* a-In–Ga–Zn–O with cation ratio In:Ga:Zn = 1:4:1, Zn atom (bonded to 4 O at 1.87 to 2.26 Å), quenched, defect-free, sample ID 4: HSE06 on r2SCAN geometries (remark: such values missed their lab check; a learned potential made the glass) quadrupole coupling C_Q of ⁶⁷Zn -39.2 MHz
* (101)-oriented α-cristobalite SiO2 with a single-silanol surface concentration of 4.9 × 10¹⁴ cm⁻², O atom (in C3H9O4Si; bonded to 2 O) of the adsorbed product of the step O-SiHMe(OEt)* + O3 → O-SiMe(OEt)(OOOH)* (earlier: SiHMe(OEt)2 binds at O-H and loses OEt as EtOH), surface coverage 0.61 nm⁻²: r2SCAN ΔSCF on r2SCAN+rVV10 geometries (remark: its lab check passed, but had no case like this; the product may have lower forms) initial-state part of the O 1s shift (relative to the substrate's own line) 3.41 eV
* zinc-blende ZnS in F-43m, N on S's site, net spin 1 μB at charge +2 and 0 μB at charge +1: DD-r2SCAN (remark: it has rearranged away from the named sites; such values missed their lab check) effective phonon energy (charge +2, along the +2/+1 configuration coordinate) 14 meV, relaxation energy (charge +1, from the geometry of charge +2) 1.05 eV, Huang Rhys factor (charge +1, from the geometry of charge +2) 41, effective phonon energy (charge +1, along the +2/+1 configuration coordinate) 25 meV, emission width at 0 K (electron capture at charge +2) 0.21 eV
* antipolar orthorhombic (Pbca) Hf0.5Zr0.5O2 with N on 3.12% of the anion sites and compensating vacancies on 1.56% of the O sites, clamped to the polar phase's (111) plane at 0% biaxial strain, in its own lowest orientation, one quasi-random Hf16Zr16O61N2 cell: r2SCAN+rVV10 volume per cation site 33.52 Å³, mean in-plane stress (positive if tensile) 1.1 GPa